We ran transition-state theory on r2SCAN+rVV10 on the reaction Si-O + H2 → Si-H + H-O of one molecule with one Si-O bond in porous methylated silica glass (SiCOH) containing two CH3 groups per three Si (modeled by Si27C18O45H54) (one typical bond, r = 1.62 Å, θ(Si–O–Si) = 139°, nearest neighbors of attacked Si: 3 O and 1 C, of leaving O: 2 Si) (remark: not checked against measurements; the glass is a bond-switching model; no tunnelling or back reaction) and found that its pre-exponential factor including the ZPE term at 25 °C (log10 of the value in s⁻¹) is 8.9, its log₁₀ k (k in s⁻¹, from the reactant complex, 400 °C) is -12.2, its log10 per-bond rate (s⁻¹, equilibrated with 1 bar of gas, 400 °C) is -14.7, its pre-exponential factor including the ZPE term at 400 °C (log10 of the value in s⁻¹) is 9.0, its log₁₀ k (k in s⁻¹, from the reactant complex, 900 °C) is -3.3 and its log10 per-bond rate (s⁻¹, equilibrated with 1 bar of gas, 900 °C) is -5.6.